Within LDA, the (11-20) surface of CdZnS2 (P3m1) (7.9 Å film) (remark: doubtful: it includes the strain energy of another functional's geometry) is found to have an E$_{surf}$ of 0.5 J m-2.

Cs2IrCl6 (111) (Fm-3m, cubic) (t_film = 11.7 Å) was studied in PBE (remark: doubtful: it includes the strain energy of another functional's geometry), where its E$_{surf}$ equals 0.1 J m-2.